{"compound": "wurtzite zinc monoxide", "method": "DFT (LDA)", "reciprocal of the direction-averaged inverse hole effective mass [m0]": 0.454, "measured": "hole mass = 0.59 m_e (wurtzite)"}
{"compound": "c-boron monoarsenide", "system": "under an applied pressure of 3 GPa", "method": "DFT (LDA)", "reciprocal of the direction-averaged inverse hole effective mass [m0]": 0.240}
{"compound": "CsNa3I4", "space_group": "Pm-3m, no. 221", "method": "DFT-PBEsol", "remark": "doubtful", "reciprocal of the direction-averaged inverse hole effective mass [m0]": 0.760}
{"compound": "rock-salt strontium monoselenide", "system": "+0.75% strain applied along the [001] axis", "method": "MS2", "reciprocal of the direction-averaged inverse hole effective mass [m0]": 0.486, "E_strain [meV per atom]": 0.385, "axial stress under uniaxial loading (tensile positive) [GPa]": 0.726}